Within PBEsol (partly with r²SCAN force constants) + T-matrix, the point defect N<sub>O</sub> in bromellite (BeO) (zero net charge, N↑ − N↓ = 1) (remark: not checked against measurements; leaves out scattering by the defect's spin or reorientation) is found to have a lowest phonon scattering resonance frequency (sharp or broad) from phase-shift analysis of 5.5 THz. Within PBEsol (partly with r²SCAN force constants) + T-matrix, the point defect Ar<sub>i</sub> in C (Fd-3m, No. 227) (zero net charge) (remark: not checked against measurements; from a small supercell, whose images affect the defect strongly) is found to have a lowest phonon scattering resonance frequency (sharp or broad) from phase-shift analysis of 7.4 THz. B on N's site in wurtzite AlN (P63mc) (charge +4, B relaxed off the site, like an interstitial beside a vacancy) was studied in PBEsol (partly with r²SCAN force constants) + T-matrix (remark: not checked against measurements; the defect's scattering is probably a little low; a charged defect's resonance can depend on the cell's size), where its lowest phonon scattering resonance frequency (sharp or broad) from phase-shift analysis equals 4.4 THz. The point defect F<sub>P</sub> in InP (charge state +2, F relaxed off-center) was studied in PBEsol (partly with r²SCAN force constants) + T-matrix (remark: not checked against measurements; the defect's scattering is probably a little low; a charged defect's resonance can depend on the cell's size; rough, as an atom is too loosely held to be harmonic), where its lowest phonon scattering resonance frequency (sharp or broad) from phase-shift analysis equals 1.0 THz. Ga on Al's site in α-Al2O3 (R-3c) (neutral) was studied in HSE06 (partly with r²SCAN force constants) + T-matrix (remark: not checked against measurements), where its lowest phonon scattering resonance frequency (sharp or broad) from phase-shift analysis equals 5.9 THz. The point defect As<sub>P</sub> in zinc-blende BP (F-43m, No. 216) (zero net charge) was studied in HSE06 (partly with r²SCAN force constants) + T-matrix (remark: not checked against measurements), where its lowest phonon scattering resonance frequency (sharp or broad) from phase-shift analysis equals 6.3 THz. The point defect Co<sub>C</sub> in β-SiC (+1 charge state, Co relaxes to an interstitial-like position next to the vacated site) was studied in PBEsol (partly with r²SCAN force constants) + T-matrix (remark: not checked against measurements; the defect's scattering is probably a little low; a charged defect's resonance can depend on the cell's size; from a small supercell, whose images affect the defect strongly; rough, as a distortion around the defect is nearly unstable), where its lowest phonon scattering resonance frequency (sharp or broad) from phase-shift analysis equals 2.1 THz. Within PBEsol (partly with r²SCAN force constants) + T-matrix, the point defect Mg<sub>Zn</sub> in ZnInGaO<sub>4</sub> (R3m, No. 160) (ordered structure, neutral charge state) (remark: not checked against measurements; the real, disordered material conducts heat much less well) is found to have a lowest phonon scattering resonance frequency (sharp or broad) from phase-shift analysis of 4.6 THz. The point defect O<sub>Si</sub> in Si (neutral charge state, relaxed off-site O, interstitial-vacancy-like configuration) was studied in r²SCAN + T-matrix (remark: not checked against measurements), where its lowest phonon scattering resonance frequency (sharp or broad) from phase-shift analysis equals 2.2 THz. Within HSE06 (partly with r²SCAN force constants) + T-matrix, the point defect O<sub>Te</sub> in ZnTe (neutral, O relaxed off-center) (remark: not checked against measurements) is found to have a lowest phonon scattering resonance frequency (sharp or broad) from phase-shift analysis of 2.4 THz. The point defect Nb<sub>Si</sub> in zinc-blende GeSi (modeled as ordered, net defect charge -1 e, N↑ − N↓ = 2) was studied in HSE06 (partly with r²SCAN force constants) + T-matrix (remark: not checked against measurements; leaves out scattering by the defect's spin or reorientation; from a small supercell, whose images affect the defect strongly; the real, disordered material conducts heat much less well), where its lowest phonon scattering resonance frequency (sharp or broad) from phase-shift analysis equals 2.0 THz.